Relaxed structures from a DFT study of perovskite BaTiO3 with 1 Nb for Ti and 1 N for O in 8 formula units; lowest arrangement found, stress-free

They can include metastable forms, forms that only their symmetry keeps from distorting, and reference structures, such as a clean host or a free molecule. Many lattices were held, and may come from another functional. Learned potentials proposed many of the starting structures, and made any amorphous part.

A crystal, started in the perovskite structure (Ba8NbTi7NO23), relaxed in PBEsol with the lattice free:
{"group": "Cm", "cell": {"a": 11.288, "b": 11.273, "c": 8.103, "beta": 90.21}, "sites": [["Ba", "2a", 0.4948, 0, 0.0074], ["Ba", "2a", 0.4969, 0.5, 0.5022], ["Ba", "2a", 0.4972, 0, 0.5032], ["Ba", "2a", 0.4998, 0.5, 0.0089], ["Ba", "4b", 0.2471, 0.2502, 0.5027], ["Ba", "4b", 0.2473, 0.2474, 0.008], ["N", "2a", 0.2517, 0.5, 0.9964], ["Nb", "2a", 0.2485, 0.5, 0.7689], ["O", "2a", 0.2514, 0, 0.9904], ["O", "2a", 0.252, 0, 0.4918], ["O", "2a", 0.253, 0.5, 0.4883], ["O", "4b", 0.0012, 0.2499, 0.4911], ["O", "4b", 0.0014, 0.2499, 0.99], ["O", "4b", 0.1252, 0.3728, 0.7432], ["O", "4b", 0.1273, 0.3755, 0.2471], ["O", "4b", 0.1285, 0.1233, 0.7459], ["O", "4b", 0.129, 0.1236, 0.2473], ["O", "4b", 0.3782, 0.1255, 0.247], ["O", "4b", 0.3784, 0.3739, 0.7438], ["O", "4b", 0.3787, 0.1269, 0.7461], ["O", "4b", 0.3798, 0.3722, 0.247], ["Ti", "2a", 0.2397, 0.5, 0.2562], ["Ti", "2a", 0.2402, 0, 0.7616], ["Ti", "2a", 0.243, 0, 0.2642], ["Ti", "4b", 0.4919, 0.2503, 0.2636], ["Ti", "4b", 0.4941, 0.2463, 0.7625]]}

A crystal, started in the perovskite structure (Ba8NbTi7NO23), relaxed in r2SCAN+rVV10 with the lattice free:
{"group": "Cm", "cell": {"a": 11.327, "b": 11.31, "c": 8.146, "beta": 90.23}, "sites": [["Ba", "2a", 0.0004, 0, 0.0086], ["Ba", "2a", 0.4946, 0, 0.0072], ["Ba", "2a", 0.497, 0.5, 0.5023], ["Ba", "2a", 0.4975, 0, 0.5033], ["Ba", "4b", 0.2473, 0.2502, 0.5028], ["Ba", "4b", 0.2475, 0.247, 0.0078], ["N", "2a", 0.2514, 0.5, 0.9951], ["Nb", "2a", 0.2487, 0.5, 0.7706], ["O", "2a", 0.2512, 0, 0.9893], ["O", "2a", 0.2518, 0, 0.4912], ["O", "2a", 0.2524, 0.5, 0.4866], ["O", "4b", 0.0011, 0.2499, 0.4901], ["O", "4b", 0.0012, 0.2499, 0.9891], ["O", "4b", 0.1249, 0.3728, 0.7435], ["O", "4b", 0.1275, 0.3758, 0.247], ["O", "4b", 0.1287, 0.1229, 0.7461], ["O", "4b", 0.1293, 0.1233, 0.2477], ["O", "4b", 0.3783, 0.1257, 0.2473], ["O", "4b", 0.3784, 0.3737, 0.7439], ["O", "4b", 0.3788, 0.1272, 0.7464], ["O", "4b", 0.3801, 0.3718, 0.247], ["Ti", "2a", 0.2394, 0.5, 0.2571], ["Ti", "2a", 0.2399, 0, 0.7619], ["Ti", "2a", 0.2428, 0, 0.2651], ["Ti", "4b", 0.4917, 0.2502, 0.2643], ["Ti", "4b", 0.4941, 0.2461, 0.7632]]}

A crystal, started in the perovskite structure (Ba8NbTi7NO23), relaxed in LDA with the lattice free:
{"group": "Cm", "cell": {"a": 11.187, "b": 11.179, "c": 7.994, "beta": 90.11}, "sites": [["Ba", "2a", 0.0004, 0, 0.0076], ["Ba", "2a", 0.495, 0, 0.0066], ["Ba", "2a", 0.4974, 0, 0.5019], ["Ba", "2a", 0.4978, 0.5, 0.5012], ["Ba", "4b", 0.2477, 0.2498, 0.5015], ["Ba", "4b", 0.2477, 0.2473, 0.007], ["N", "2a", 0.2518, 0.5, 0.9978], ["Nb", "2a", 0.2488, 0.5, 0.7666], ["O", "2a", 0.2512, 0, 0.9928], ["O", "2a", 0.2516, 0, 0.4936], ["O", "2a", 0.2529, 0.5, 0.491], ["O", "4b", 0.0011, 0.25, 0.4931], ["O", "4b", 0.0012, 0.25, 0.9924], ["O", "4b", 0.1246, 0.3727, 0.7436], ["O", "4b", 0.1265, 0.3752, 0.2479], ["O", "4b", 0.1278, 0.1237, 0.7466], ["O", "4b", 0.1279, 0.1239, 0.2478], ["O", "4b", 0.3771, 0.1252, 0.2475], ["O", "4b", 0.3778, 0.1264, 0.7468], ["O", "4b", 0.3783, 0.3736, 0.7442], ["O", "4b", 0.3788, 0.3726, 0.2478], ["Ti", "2a", 0.2413, 0.5, 0.2546], ["Ti", "2a", 0.2419, 0, 0.7595], ["Ti", "2a", 0.2447, 0, 0.2616], ["Ti", "4b", 0.4934, 0.2506, 0.2613], ["Ti", "4b", 0.4951, 0.2469, 0.7603]]}
